Task: estimate the r2SCAN+rVV10 result for Ta5WSe2 (P4mm) (ISPIN = 1).
Answer: ρ_calc 14.00 g/cm3, cohesion energy 7.33 eV/atom and DOS at E_F 0.315 per eV per atom